Computed values

MACE-MPA-0 (machine-learned potential) predicts that lithium metaniobate (LiNbO3) (Amm2) has a ΔE_f of -2.6 eV/atom. As measured, LiNbO3 (R3c) has a formation enthalpy of -1338 kJ/mol.
DFT-PBEsol predicts that 2H-silver aluminium oxide ((0001) biaxial strain, ε_∥ = +4.5%, ε_⊥ = 0) has an energy relative to the unstrained structure of 46.65 meV per atom and an average in-plane stress (tensile positive) of 13.99 GPa.
DFT-PBEsol gives CuCoNi (I4mm) a near-Fermi-level density of states (DOS, window half-width ≈ 0.2 eV) of 0.912 states/eV per atom, an average Fermi velocity of 3.140 10⁵ m/s, a spin polarization near E_F of -62.75 % and a largest atomic spin magnetic moment of 1.614 μB.
DFT-PBEsol gives RhCuAl4 (I422) (+2% [001] uniaxial strain, lateral dimensions fixed) a computed energy band gap of 0.0 eV.
MACE-MPA-0 (machine-learned potential) predicts that Zn2PbAs (Pm) (remark: doubtful) has a G_VRH of 5.78 GPa, a VRH-averaged elastic modulus E of 16.68 GPa, a polycrystalline Poisson's ratio ν (Hill average) of 0.442, a longitudinal sound velocity v_l (polycrystalline) of 2.661 km s⁻¹, a v_t (polycrystal) of 0.861 km s⁻¹ and a Debye temperature from elastic constants of 104.2 K.
MS2 gives ZrNb2H4 (I4_1/a) a near-Fermi-level density of states (DOS, window half-width ≈ 0.4 eV) of 0.419 states/eV per atom.
DFT-PBE predicts that Sr2RuTiO6 (P4/mmm) (at 8 GPa) has a V/N of 12 Å³/atom.
LAK predicts that YAgO2 (P-6m2) (P3m1 before relaxation) has a computed energy band gap of 0.0 eV.